First-principles data

[rMS-RPBEl] Zr5Ge3O in #193, neutral Zr vacancy (17-fold site), 36-atom supercell, elemental reference states (remark: doubtful: it includes the strain energy of another functional's geometry): defect formation energy = 2.72 eV
[DFT (LDA)] Hf2WCr3 in R-3m, neutral Cr vacancy, 24-atom cell, from the pure elements (remark: doubtful: it includes the strain energy of another functional's geometry): defect formation energy = 3.72 eV
[hybrid DFT (HSE06)] GeSi7 in R3m, neutral Ge vacancy (site 1 of 2), 48-atom cell, Ge-rich (remark: doubtful: it includes the strain energy of another functional's geometry): defect formation energy = 4.02 eV
[DFT-PBEsol] Ti2S3 in #163, neutral Ti vacancy (site 1 of 3), Ti-rich environment, 40 atoms per supercell: defect formation energy = 3.82 eV
[r2SCAN+D3(BJ)] Ca3IrSn3 in #2, neutral N interstitial, 28-atom supercell, elemental reference states (remark: doubtful: it includes the strain energy of another functional's geometry): defect formation energy = 0.19 eV
[SevenNet-0 (machine-learned potential)] YMo2Si2C in #123, neutral Y vacancy, 48-atom supercell, elemental reference states: defect formation energy = 4.12 eV
[r2SCAN+D3(BJ)-ATM] Ag7Cu2 in #12, neutral B interstitial, Cu-rich environment, 36 atoms per supercell: defect formation energy = 1.60 eV
[SevenNet-l3i5+D3(BJ) (machine-learned potential)] NaCaIrH6 in #216, neutral H vacancy, 72-atom supercell, elemental reference states: defect formation energy = 0.77 eV
[DFT (r2SCAN)] Ta6NbMo in Cmmm, neutral Nb-on-Ta antisite (next to 8 Ta), 32-atom cell, from the pure elements: defect formation energy = -0.02 eV
[DFT-PBEsol] Na4TiO4 in #2, neutral O interstitial, 36-atom supercell, elemental reference states: defect formation energy = 0.17 eV
[SevenNet-0 (machine-learned potential)] In2Ga2SnO8 in C2/m, neutral O vacancy (next to 3 Ga and 1 In), 39-atom cell, from the pure elements (remark: doubtful: it relaxed to a cell whose proportions differ from the given one's by over 8%): defect formation energy = 3.23 eV
[AM05] ordered Si0.5Ge0.375Sn0.125 in #38, neutral Si vacancy (next to 4 Si), 32-atom supercell, elemental reference states (remark: doubtful: it includes the strain energy of another functional's geometry): defect formation energy = 1.11 eV
[PET-MAD-S 1.6 (machine-learned potential)] YZr2Ga9 in #123, neutral C interstitial, 24-atom supercell, elemental reference states: defect formation energy = 1.80 eV
[r2SCAN+D3(BJ)] V3Mo2Rh in #123, neutral Mo vacancy, 24-atom supercell, elemental reference states: defect formation energy = 3.43 eV
[vdW-DF2] Ti3Co2Al3 in #189, neutral antisite Ti on the Co sublattice, 24-atom supercell, elemental reference states (remark: doubtful: it includes the strain energy of another functional's geometry): defect formation energy = 2.69 eV
[DFT (LDA)] MgLa2Ge2 in #127, neutral antisite Ge on the Mg sublattice, 30-atom supercell, elemental reference states (remark: doubtful: it includes the strain energy of another functional's geometry): defect formation energy = 0.43 eV
[DFT (r2SCAN)] BaYPt2P2 in P-3m1, neutral Ba vacancy, 24-atom cell, from the pure elements: defect formation energy = 3.89 eV
[r2SCAN+rVV10] MgTa3Fe8 in #156, neutral Fe vacancy (site 2 of 4), 36-atom supercell, elemental reference states (remark: doubtful: it includes the strain energy of another functional's geometry): defect formation energy = 2.25 eV
[DFT (r2SCAN)] GaAl3N3P in #8, neutral N vacancy (site 6 of 6), 32-atom supercell, elemental reference states: defect formation energy = 5.20 eV
[hybrid DFT (HSE06)] KNa2LaCl6 in #146, neutral antisite La on the Na sublattice (site 1 of 2), 30-atom supercell, elemental reference states (remark: doubtful: it includes the strain energy of another functional's geometry): defect formation energy = 1.35 eV
[hybrid DFT (HSE06)] Nb5WC2N4 in #156, neutral Nb vacancy (site 4 of 5), 48-atom supercell, elemental reference states (remark: doubtful: it includes the strain energy of another functional's geometry): defect formation energy = 4.52 eV
[PET-OMat-S (machine-learned potential)] Co3AuSb12 in #148, neutral Co vacancy, 32-atom supercell, elemental reference states: defect formation energy = 1.58 eV
[DFT-PBEsol] ordered YGa1.5Al1.5 in #47, neutral antisite Al on the Y sublattice, 32-atom supercell, elemental reference states: defect formation energy = 2.85 eV
[N12] Mo5CuAl2 in P-4m2, neutral Cu-on-Al antisite, 32-atom cell, from the pure elements (remark: doubtful: it includes the strain energy of another functional's geometry): defect formation energy = 1.39 eV